Computed values

Hf₂Se₅S (#6); r2SCAN+D3(BJ); formation energy per atom -1.2 eV atom⁻¹
SnCdCs₂TeSe₃ (#4); PBEsol; formation energy per atom -0.8 eV atom⁻¹
In₅P₄As (#166); MACE-MPA-0 (machine-learned potential); formation energy per atom 0.0 eV atom⁻¹
Co8ZnInAl6 (Fmmm); PBEsol; formation energy per atom -0.4 eV atom⁻¹
BiAuO₂ (#194); MACE-MPA-0 (machine-learned potential); formation energy per atom -0.8 eV atom⁻¹
ZrHf₂Mg₂ (#139); PET-OMat-S (machine-learned potential); formation energy per atom 0.0 eV atom⁻¹
Al₃Ga₅N₅As₃ (#6); HSE06 (remark: doubtful: it includes the strain energy of another functional's geometry); formation energy per atom 0.0 eV atom⁻¹
Ge₂S₂SeTe (#8); rev-vdW-DF2; formation energy per atom -0.1 eV atom⁻¹
SnZnCdO₄ (#51); PBEsol; formation energy per atom -1.5 eV atom⁻¹
Ga₂In₃Sb₅ (#12); PET-MAD-S 1.6 (machine-learned potential); formation energy per atom 0.0 eV atom⁻¹
Ga₂CaAsPO₇ (#146); SevenNet-0+D3(BJ) (machine-learned potential); formation energy per atom -2.0 eV atom⁻¹
ZnHfMg (#129); PET-OMat-S (machine-learned potential); formation energy per atom -0.1 eV atom⁻¹
WTe₂ (#187); r2SCAN+rVV10; formation energy per atom -0.1 eV atom⁻¹; vs lab value: WTe2 (Pmn21): formation enthalpy -38 kJ/mol (single crystal, 298.15 K, fluorine combustion calorimetry)
InAu₂Sb (#2); TM (remark: doubtful: it includes the strain energy of another functional's geometry); formation energy per atom -0.1 eV atom⁻¹
B₈AsP₃Sb₄ (#5); LAK (remark: doubtful: it includes the strain energy of another functional's geometry); formation energy per atom 0.1 eV atom⁻¹
Zn₂BeSe₂Te (#156); PBEsol; formation energy per atom -0.6 eV atom⁻¹